When Na2Mn3Cl8 (R-3m) (spins 120° order) is calculated with GGA-PBEsol, the total magnetic moment per atom is 0.0 Bohr magnetons per atom.
When PdCrSe4 (P2/m) (spins alternating (010) planes) is calculated with mBEEF, the total magnetic moment per atom is 0.0 Bohr magnetons per atom.
When CaFeIrGe2 (I-4m2) is calculated with HISS, the total magnetic moment per atom is 0.7 Bohr magnetons per atom.
We ran PBEsol+SOC on C6H18Cr2N12 (R-3) and found that its total magnetic moment per atom is 0.2 Bohr magnetons per atom.
When Co2Cu (P2/m) is calculated with EV93, the total magnetic moment per atom is 1.1 Bohr magnetons per atom.
We ran r2SCAN meta-GGA on Fe2Pt5Zn (I4/mmm) (spins alternating (110) planes) and found that its total magnetic moment per atom is 0.0 Bohr magnetons per atom.
We ran r2SCAN meta-GGA on V4CrFe3 (P4/mmm) (remark: doubtful) and found that its total magnetic moment per atom is 0.3 Bohr magnetons per atom.
We ran GGA-PBEsol on Ta2TiWCo8 (P-4m2) and found that its total magnetic moment per atom is 0.2 Bohr magnetons per atom.